First-principles data

PbCdSb$_{2}$ [I$\bar{4}$2d] was studied in DFT (LDA), where its average volume per atom equals 34.2 Å3/atom.
Within DFT (PBEsol), ordered InAs$_{0.5}$Sb$_{0.5}$ [R3m] is found to have a frequency of the lowest Γ-point optical mode (negative values denote imaginary frequencies) of 27.96 cm^-1.
Within DFT (r2SCAN), In2SbBi [I-42d] is found to have a frequency of the lowest Γ-point optical mode (negative values denote imaginary frequencies) of 30.20 cm^-1.
Within PET-OMat-S (machine-learned potential), Sn$_{3}$CoFeSi [C2] is found to have an enthalpy of formation of 0.04 eV per atom.
Within DFT (PBEsol), ordered Cd$_{0.4}$Hg$_{0.4}$Zn$_{0.2}$S [I$\bar{4}$m2] (under biaxial strain of -1.5% in the (001) plane) is found to have a ΔE vs. the undeformed cell of 1.809 meV per atom and a ⟨σ$_{∥}$⟩ (tension positive) of -0.821 GPa.
AlGaNAs [P3m1] (3 GPa) was studied in hybrid DFT (HSE06), where its density of electronic states g(E) within roughly 0.2 eV on either side of the Fermi level equals 0.091 states/eV per atom.
Cu$_{2}$BeBr$_{4}$ [I$\bar{4}$2m] was studied in SCAN+rVV10, where its enthalpy of formation equals -0.82 eV per atom.
beryllium nitride [P6$_{3}$/mmc] was studied in hybrid DFT (HSE06), where its frequency of the lowest Γ-point optical mode (negative values denote imaginary frequencies) equals 249.0 cm^-1.